rev-vdW-DF2 run on FeCl2 (No. 225) (remark: not the ground state) finished: crystallographic density D_x = 3.627 g/cm³, ⟨d_NN⟩ = 2.661 Å, lattice parameter along the a axis = 6.145 Å, minimum distance from Fe to any other atom = 2.661 Å; vs experiment: FeCl2 (lawrencite, R-3m): density = 3.16 g/cm³ (specific gravity)
PBE run on Sr2TiSnO6 (Fm-3m), -0.5% biaxial strain in the (110) plane finished: crystallographic density D_x = 5.623 g/cm³, ⟨d_NN⟩ = 2.144 Å, min. O–1NN distance = 1.956 Å, distance from oxygen to the furthest atom in its first coordination sphere = 2.054 Å, out-of-plane strain normal to (110) = 0.343 %
PBE run on Hf2Nb (No. 164) finished: crystallographic density D_x = 11.65 g/cm³, ⟨d_NN⟩ = 2.943 Å, lattice parameter along the a axis = 3.220 Å, c = 14.28 Å, average nearest-neighbor distance at the 12-coordinate Nb site = 3.039 Å
rev-vdW-DF2 run on PtWS2Te2 (No. 156) finished: crystallographic density D_x = 8.765 g/cm³, ⟨d_NN⟩ = 2.579 Å, lattice parameter along the a axis = 3.501 Å, c = 12.46 Å, average nearest-neighbor distance at the 12-coordinate Pt site = 3.096 Å